transition-state theory on HSE06-D3(BJ)//r2SCAN+rVV10 gives the etch step (*Si)GeHCl2 + HCl(g) → *SiH + GeHCl3(g) (HCl breaking the last Ge-Si back bond) on Si(111) surface with each topmost Si atom bonded to one H atom (1.15 nm² cell) (remark: r2SCAN+rVV10 missed its lab check on barriers) a log₁₀[r(1 Torr, 25 °C)/s⁻¹] for reaction from the gas phase (r per free site) of -27.3, a log₁₀[r(1 Torr, 250 °C)/s⁻¹] for reaction from the gas phase (r per free site) of -14.4, a log₁₀[r(1 Torr, 600 °C)/s⁻¹] for reaction from the gas phase (r per free site) of -7.5, a log10(k/s⁻¹) for barrier crossing from the adsorbed state at 25 °C of -22.2, a log10(k/s⁻¹) for barrier crossing from the adsorbed state at 250 °C of -7.8 and a log10(k/s⁻¹) for barrier crossing from the adsorbed state at 600 °C of -0.1. transition-state theory on RPBE//r2SCAN+rVV10 predicts that the etch step (*O)3SiF + HF(g) → (*O)2SiF2 + *OH (HF breaking the Si-O back bond) on amorphous SiO2 with 1.4 free OH per nm² (at the Si that starts bonded to F at 1.58, O at 1.63, O at 1.63 and O at 1.65 Å, whose 1.65 Å bond breaks, 1.45 nm² cell) (remark: r2SCAN+rVV10 missed its lab check on barriers; one patch of a glass that a learned potential made; one site of one small amorphous model; other bonds change too; the surface is metastable, as it has a lower form) has a log₁₀[r(1 Torr, 25 °C)/s⁻¹] for reaction from the gas phase (r per free site) of -17.2, a log₁₀[r(1 Torr, 250 °C)/s⁻¹] for reaction from the gas phase (r per free site) of -8.8, a log₁₀[r(1 Torr, 600 °C)/s⁻¹] for reaction from the gas phase (r per free site) of -4.3, a log10(k/s⁻¹) for barrier crossing from the adsorbed state at 25 °C of -11.7, a log10(k/s⁻¹) for barrier crossing from the adsorbed state at 250 °C of -1.4 and a log10(k/s⁻¹) for barrier crossing from the adsorbed state at 600 °C of 4.0. transition-state theory on RPBE//r2SCAN+rVV10 predicts that the reaction GeH4(g) → GeH3* + H* (dissociative adsorption) at the two atoms of one dimer (bare Si and bare Si) on clean Ge(001)-(2×1) with a top layer of Si (2.56 nm² cell) (remark: r2SCAN+rVV10 missed its lab check on barriers) has a log10 of the gas-surface reaction rate in s⁻¹ per free site at a reactant gas pressure of 1 Torr and 300 °C of -0.4, a log10 of the gas-surface reaction rate in s⁻¹ per free site at a reactant gas pressure of 1 Torr and 400 °C of 0.1 and a log10 of the gas-surface reaction rate in s⁻¹ per free site at a reactant gas pressure of 1 Torr and 500 °C of 0.5. transition-state theory on r2SCAN+rVV10 predicts that the etch step (*Ge)2(*GeH)GeH + HCl(g) → (*Ge)2(*GeH)GeCl + H2(g) (HCl replacing H) on H-Ge(100) surface (2×1, 1 H on each dimer atom) (1.28 nm² cell) (remark: this method missed its lab check on barriers) has a log₁₀[r(1 Torr, 25 °C)/s⁻¹] for reaction from the gas phase (r per free site) of -12.1, a log₁₀[r(1 Torr, 250 °C)/s⁻¹] for reaction from the gas phase (r per free site) of -5.2, a log₁₀[r(1 Torr, 600 °C)/s⁻¹] for reaction from the gas phase (r per free site) of -1.4, a log10(k/s⁻¹) for barrier crossing from the adsorbed state at 25 °C of -6.0 and a log10(k/s⁻¹) for barrier crossing from the adsorbed state at 250 °C of 2.0.